First-principles data

## TaNbP2 (space group Imm2)
PBE results
B0: 197 GPa

## GePbCSn (space group P-4m2), (001) plane strained biaxially by -0.8%
PBE results
volume per atom: 24.1 Å^3/atom

## Zr2SSe3, sheet
HSE06@PBE results
VBM depth below vacuum: 6.81 eV

## Cd2FeGaO5 (space group Cc)
PBE+U results
unit cell dimension a: 15.52 Å
b-axis lattice constant: 5.702 Å
unit-cell edge length c: 5.506 Å
interaxial angle β in the conventional cell: 110.6 deg

## Fe7NiB4 (space group Amm2), external pressure of 2.5 GPa
PBEsol results
density of states N(E) averaged over approximately EF ± 0.4 eV: 0.792 states/eV per atom
DOS spin polarization near EF: -17.73 %
maximum local spin moment: 2.016 μ_B

## TaNb2N3 (space group Cm)
PET-OMAD-S (machine-learned potential) results
volume per atom: 10.7 Å^3/atom

## Ba4SbNbS8 (space group C2/m), +1.2% uniaxial deformation along [010]
PBE results
volume per atom: 28.3 Å^3/atom

## cubic perovskite PbTiO3, optimized from Pm-3m input geometry
WC results
remark: doubtful: it includes the strain energy of another functional's geometry
E − E(P4mm): 16.04 meV per atom